Simulation summary

compound  system  theory  remark  Bader charge of O (ground state) [e]  Bader charge of O (with the core hole, counting its charge) [e]
clean monoclinic HfO2(-111) surface  surface O atom (bonded to 2 Hf, and to Si of the adsorbate; 0.2 Å above the adsorbate-free surface's top heavy atom) beside the adsorbed product of the step SiCl4 → SiCl3* + Cl*, coverage = 0.76/nm2  r2SCAN on r2SCAN+rVV10 geometries  the product may have lower forms  -1.51  -0.89